First-principles data

Q: What does PBEsol (partly with r2SCAN force constants) + T-matrix and Boltzmann transport give for a W$_\text{C}$ center in 4H-silicon carbide (P6$_3$mc) (4H polytype, hexagonal C site, charge state +2, W relaxed off-center, resembling a vacancy-interstitial pair, free-carrier scattering neglected, directionally averaged) (remark: the same calculation in r2SCAN missed its lab check on dopants that give free carriers; the defect's scattering is probably a little low; from a small supercell, whose images affect the defect strongly)?
A: The critical defect density n$_c$ for a 10% loss of lattice thermal conductivity (LTC) at 300 K is 5.9e+17 per cm³ and the critical defect density n$_c$ for a 50% loss of lattice thermal conductivity (LTC) at 300 K is 1.1e+19 per cm³.

Q: What does HSE06 (partly with r2SCAN force constants) + T-matrix and Boltzmann transport give for a Gd$_\text{In}$ center in rhombohedral indium gallium zinc oxide (R3m) (ordered structure, neutral defect, directionally averaged) (remark: the same calculation in r2SCAN missed its lab check; the real, disordered material conducts heat much less well)?
A: The critical defect density n$_c$ for a 10% loss of lattice thermal conductivity (LTC) at 300 K is 1.1e+20 per cm³.

Q: What does HSE06 (partly with r2SCAN force constants) + T-matrix and Boltzmann transport give for a Bi$_\text{Si}$ center in β-silicon nitride (Bi shifted off its lattice site (interstitial-like, adjacent vacancy), net defect charge -1, no phonon scattering by carriers, direction-averaged) (remark: the same calculation in r2SCAN missed its lab check on dopants that give free carriers; the defect's scattering is probably a little low; this method makes the pure crystal's conductivity far too high; a defect's relative effect may be much too large)?
A: The critical defect density n$_c$ for a 10% loss of lattice thermal conductivity (LTC) at 300 K is 1.4e+18 per cm³ and the critical defect density n$_c$ for a 50% loss of lattice thermal conductivity (LTC) at 300 K is 2.4e+19 per cm³.

Task: estimate the r2SCAN + T-matrix and Boltzmann transport result for Zr on Ga's site in zinc-blende GaAs (F-43m) (neutral, 1 unpaired electron) (remark: this method missed its lab check; leaves out scattering by the defect's spin or reorientation).
Answer: critical defect density n$_c$ for a 10% loss of lattice thermal conductivity (LTC) at 300 K 1.5e+18 per cm³ and critical defect density n$_c$ for a 50% loss of lattice thermal conductivity (LTC) at 300 K 4.4e+19 per cm³

Task: estimate the r2SCAN + T-matrix and Boltzmann transport result for a Ni$_\text{Ga}$ center in alpha-gallium(III) oxide (q = -1, 2 unpaired e⁻, directional avg., excl. free-carrier scattering) (remark: this method missed its lab check on dopants that give free carriers; the defect's scattering is probably a little low; leaves out scattering by the defect's spin or reorientation).
Answer: critical defect density n$_c$ for a 10% loss of lattice thermal conductivity (LTC) at 300 K 7.7e+20 per cm³

Q: What does PBEsol (partly with r2SCAN force constants) + T-matrix and Boltzmann transport give for a Cu$_\text{Ga}$ center in α-gallium(III) nitride (charge state 0, 2 unpaired spins, isotropic average) (remark: the same calculation in r2SCAN missed its lab check; leaves out scattering by the defect's spin or reorientation; rough, as its electronic state depends on the k-points; sensitive to a small gap between the defect's levels)?
A: The critical defect density n$_c$ for a 10% loss of lattice thermal conductivity (LTC) at 300 K is 2.1e+18 per cm³ and the critical defect density n$_c$ for a 50% loss of lattice thermal conductivity (LTC) at 300 K is 3.8e+19 per cm³.

Q: What does HSE06 (partly with r2SCAN force constants) + T-matrix and Boltzmann transport give for a S$_\text{O}$ center in corundum (aluminum oxide) (S shifted off its lattice site (interstitial-like, adjacent vacancy), net defect charge +4, no phonon scattering by carriers, direction-averaged) (remark: the same calculation in r2SCAN missed its lab check on dopants that give free carriers; the defect's scattering is probably a little low)?
A: The critical defect density n$_c$ for a 10% loss of lattice thermal conductivity (LTC) at 300 K is 1.4e+19 per cm³ and the critical defect density n$_c$ for a 50% loss of lattice thermal conductivity (LTC) at 300 K is 1.9e+20 per cm³.

Q: What does PBEsol (partly with r2SCAN force constants) + T-matrix and Boltzmann transport give for a La$_\text{C}$ center in cubic carbon (Fd$\bar{3}$m) (uncharged, spin magnetic moment 1 μ$_B$) (remark: the same calculation in r2SCAN missed its lab check; leaves out scattering by the defect's spin or reorientation; rough, as its electronic state depends on the k-points; the force constants are rough; sensitive to a small gap between the defect's levels)?
A: The critical defect density n$_c$ for a 10% loss of lattice thermal conductivity (LTC) at 300 K is 1.1e+18 per cm³ and the critical defect density n$_c$ for a 50% loss of lattice thermal conductivity (LTC) at 300 K is 1.3e+19 per cm³.

Q: What does HSE06 (partly with r2SCAN force constants) + T-matrix and Boltzmann transport give for Au on Ge's site in zinc-blende GeSi (F-43m) (ordered model, charge +1, no free-carrier scattering) (remark: the same calculation in r2SCAN missed its lab check on dopants that give free carriers; rough, as its electronic state depends on the k-points; the real, disordered material conducts heat much less well; rough, as an atom is too loosely held to be harmonic; the force constants are rough)?
A: The critical defect density n$_c$ for a 10% loss of lattice thermal conductivity (LTC) at 300 K is 2.8e+17 per cm³ and the critical defect density n$_c$ for a 50% loss of lattice thermal conductivity (LTC) at 300 K is 7.1e+18 per cm³.

Task: estimate the r2SCAN + T-matrix and Boltzmann transport result for interstitial Fe in MgO (Fm-3m) (charge +3, 5 unpaired electrons, no free-carrier scattering) (remark: this method missed its lab check on dopants that give free carriers; the defect's scattering is probably a little low; leaves out scattering by the defect's spin or reorientation).
Answer: critical defect density n$_c$ for a 10% loss of lattice thermal conductivity (LTC) at 300 K 9.1e+18 per cm³ and critical defect density n$_c$ for a 50% loss of lattice thermal conductivity (LTC) at 300 K 1.3e+20 per cm³

Q: What does r2SCAN + T-matrix and Boltzmann transport give for an Au$_\text{Hf}$ center in monoclinic hafnia (Au shifted off its lattice site (interstitial-like, adjacent vacancy), net defect charge -3, no phonon scattering by carriers, direction-averaged) (remark: this method missed its lab check on dopants that give free carriers; the defect's scattering is probably a little low; the host's anharmonic force constants fit less well than usual)?
A: The critical defect density n$_c$ for a 10% loss of lattice thermal conductivity (LTC) at 300 K is 1.2e+19 per cm³ and the critical defect density n$_c$ for a 50% loss of lattice thermal conductivity (LTC) at 300 K is 2e+20 per cm³.

Q: What does PBEsol (partly with r2SCAN force constants) + T-matrix and Boltzmann transport give for a H$_\text{i}$ center in zinc blende ZnSe (F$\bar{4}$3m) (defects of charge +1, ignoring scattering from mobile carriers) (remark: the same calculation in r2SCAN missed its lab check on dopants that give free carriers; the defect's scattering is probably a little low; rough, as an atom is too loosely held to be harmonic)?
A: The critical defect density n$_c$ for a 10% loss of lattice thermal conductivity (LTC) at 300 K is 5.8e+18 per cm³ and the critical defect density n$_c$ for a 50% loss of lattice thermal conductivity (LTC) at 300 K is 1.3e+20 per cm³.

Task: estimate the r2SCAN + T-matrix and Boltzmann transport result for a C$_\text{i}$ center in zinc blende boron phosphide (F$\bar{4}$3m) (uncharged) (remark: this method missed its lab check).
Answer: critical defect density n$_c$ for a 10% loss of lattice thermal conductivity (LTC) at 300 K 1.2e+18 per cm³ and critical defect density n$_c$ for a 50% loss of lattice thermal conductivity (LTC) at 300 K 2.5e+19 per cm³